First-principles data

ωB97M-V//ωB97X-D3(BJ) predicts that the gas-phase fragmentation of Si3Cl8⁺ to Cl⁺ and neutral SiCl3SiCl2SiCl2 (parent molecule: octachlorotrisilane) (remark: not checked against measurements) has a 0 K dissociation energy of 8.22 eV.
HSE06 on r2SCAN+rVV10 geometries gives Ge-substituted ZrO2 with the tetragonal P42/nmc structure and an Ge cation fraction of 25% (stress-free, one quasi-random Zr24Ge8O64 cell) (remark: not checked against measurements; the tetragonal cell is distorted, and is tetragonal only on average) a calculated VBM–CBM gap (counting any defect levels) of 4.97 eV.
ωB97M-V/SMD//B3LYP-D4 gives the Si(OH)2F-NHSiH3 + H3O⁺ acid hydrolysis reaction in water (Si–N cleavage, silicon nitride cluster model) (3 further explicit waters, etchant at 1 mol/L, associative path) (remark: this method missed its lab check) an electronic energy ΔE of the product complex referenced to the free reactants of -100.0 kJ/mol.
r²SCAN predicts that a Ga atom (bonded to 4 O; 3.41 Å from the defect) at an O vacancy holding one H (charge -1; as H on metal; the missing O was bonded to 2 In and 1 Ga; nearest metals Ga at 1.5 Å, In at 1.8 Å, In at 2.3 Å, Zn at 3.1 Å and Zn at 3.2 Å) in amorphous InGaZnO4 (cooled at 3 K/ps) (remark: not checked against measurements; a learned potential made the glass; it may ionize in a larger cell; metals trap two of the electrons, and in HSE06 such forms are almost never as stable as charge +1; without the cell's charged background, about 0.2 eV higher per unit of positive charge; with the core hole its sign may differ) has a Ga 1s BE shift (initial state only) vs. mean Ga BE of the defect-free film of 0.28 eV and an initial-state ΔBE(Ga 1s) vs. the same atom without the defect of 0.03 eV.
PBE0-D3(BJ)//ωB97X-D3(BJ) gives the gas-phase DEA channel La(OH)2 + e⁻ → La(OH)⁻ + OH (remark: not checked against measurements) an E_th (thermochemical, 0 K) of 4.63 eV.
r2SCAN with HSE06 band edges predicts that Cu at a substitutional site in diamond cubic Si (with the pure elements as reservoirs) (remark: not checked against measurements) has an E_form (E_F at midgap) of 2.43 eV and an energetically most favorable charge state, Fermi level halfway between VBM and CBM of -1 e.
GGA-PBEsol predicts that anatase TiO2 with 3 Ga for Ti and 1 interstitial Ga in 12 formula units (lowest arrangement found, stress-free) (remark: the same calculation in r2SCAN+rVV10 missed its lab check; the rutile cell can't hold a distortion that may lower it; these methods wrongly put other TiO2 phases below rutile) has a total-energy difference (this phase minus rutile) of -37.7 meV per formula unit.
PBEsol ΔSCF on r2SCAN+rVV10 geometries predicts that a surface O atom (bonded to Ge, and to Si of the adsorbate; level with the adsorbate-free surface's top heavy atom) beside the adsorbed product of the step O-H* + SiMe3(NMe2) → O-SiMe3* + HNMe2 on Ge(100)(2×1) with 0.5 ML OH and 0.5 ML H paired on each dimer, with OH confined to one side of the row (coverage 0.78 per nm²) (remark: its lab check passed, but had no case like this; the product may have lower forms) has a BE(O 1s) relative to E_vac of the surface prior to adsorption (single-line experimental calibration) of 535.33 eV.
GGA-PBEsol predicts that TiO2 (anatase, 8 f.u.) with Bi on 1 of the Ti sites and F on 1 of the O sites (lowest arrangement found, stress-free, space group P1, the ideal anatase cell's axes a ≤ b) (remark: not checked against measurements; functionals give different space groups; includes local shifts around the defects) has a polar displacement parallel to a averaged over titanium sites of 0.020 Å, a mean polar displacement Δ_Ti along b of 0.014 Å and an average polar displacement of Ti along c of 0.063 Å.
HSE06-D3(BJ)//r2SCAN+rVV10 gives the reaction Al(CH3)3(g) + H* → Al(CH3)2* + CH4(g) (exchange with a surface group; the molecule's C atom bonds to the surface group's H atom, and the rest of the molecule stays on the surface) at a surface P atom on H-covered InP(001)-2×2 (one H on each dimer, 1.39 nm² cell) (remark: not checked against measurements) an E_a from the adsorbed state of 0.91 eV, an apparent barrier referenced to separated reactants of -0.37 eV and an E_a,rev (from adsorbed products) of 0.97 eV.
a mean-field microkinetic model on optB88-vdW//rev-vdW-DF2 (worse than guessing on published processes) predicts that Mo deposition on an Mo(110) substrate by thermal ALD with sequential exposures to MoO2Cl2 and then O2 (doses: 10 Pa for 2 s then 100 Pa for 10 s, with 5 s purges) (remark: this model missed its lab check; saturation is unsure, as dense layers rebuild the surface; no growth of Mo, with solid MoO2 favoured; that may be false, as this functional puts deposition too far uphill) has a net Mo gain per ALD cycle at a substrate temperature of 100 °C of 0.00 atoms/nm², a net Mo gain per ALD cycle at a substrate temperature of 200 °C of 0.00 atoms/nm², a net Mo gain per ALD cycle at a substrate temperature of 300 °C of 0.00 atoms/nm² and a net Mo gain per ALD cycle at a substrate temperature of 400 °C of 0.00 atoms/nm².
LDA gives Dy-doped wurtzite GaN with Dy on 33.3% of cation sites (stress-free, one quasi-random Ga32Dy16N48 cell, uniform polarization reversal through the layered hexagonal structure) (remark: the same calculation in r2SCAN+rVV10 missed its lab check; real films switch at far lower fields) a homogeneous-switching coercive field from the path's steepest slope, forward of 22.4 MV/cm and an intrinsic E_c from the steepest slope of the path (backward) of 22.8 MV/cm.
scalar-relativistic ωB97M-V predicts that an isolated pair of neutral F and Se atoms (lowest electronic state found, classical scattering by the repulsive part of the potential, by centre-of-mass energy) (remark: not checked against measurements) has a momentum-transport cross section for collisions at 100 eV of 2.58 Å², a momentum-transport cross section for collisions at 300 eV of 1.59 Å², a momentum-transport cross section for collisions at 1000 eV of 0.754 Å² and a momentum-transport cross section for collisions at 3000 eV of 0.339 Å².
r2SCAN+rVV10 predicts that the band of the Si-C stretch of CH3 bonded to Si (mixed with the rock of CH3 bonded to Si; 2 modes per cell) at the reacting site after the step O-H* + SiMe2(NMe2)2 → O-SiMe2(NMe2)* + HNMe2 on hydroxylated monoclinic HfO2(-111), with 2.3 terminal OH and 2.3 bridging OH per nm² (1.3 nm² cell) (remark: the product may have lower forms) has a mean length of the bonds involved in the stretch of 1.871 Å, an axial component of the bond's Cartesian interatomic force constant of 14.5 eV/Å² and a relative weight of the specified vibration in the band of 47 %.
PBE0-D3(BJ)//ωB97X-D3(BJ) gives the gas-phase dissociative electron attachment e⁻ + HfCl2(NEtMe) → HfCl2 + NEtMe⁻ (remark: not checked against measurements) an E_th (thermochemical, 0 K) of 3.58 eV.
r²SCAN gives N on O's site in theta-Al2O3 (space group C2/m) (in its lowest form at each charge) (remark: not checked against measurements) a relaxation volume for q = +1, E_F at the VBM of 3.9 Å³, a relaxation volume for q = +1, E_F at the CBM of 11.1 Å³, a change in formation energy per unit tensile biaxial strain in the (001) plane for charge state +1 with the Fermi level at the valence band maximum of -227 meV/% and a dE_f/dε (uniaxial stress ∥ [100], tensile ε > 0, q = +1, E_F = E_VBM) of -129 meV/%.